Calculated properties

Q: What does r2SCAN meta-GGA give for an In atom (bonded to 5 O; to 6 O without the defect; 2.41 Å from the defect) at an O vacancy (charge 0; the missing O was bonded to 3 In and 1 Ga; nearest metals In at 1.7 Å, Ga at 1.8 Å, In at 2.4 Å, In at 2.6 Å and Zn at 3.3 Å) in a-InGaZnO4 (low density, 5.53 g/cc) (remark: such values missed their lab check, which had only other elements; a learned potential made the glass)?
A: The indium-115 quadrupolar coupling C_Q is -201 MHz and the asymmetry parameter η of the electric field gradient tensor is 0.51.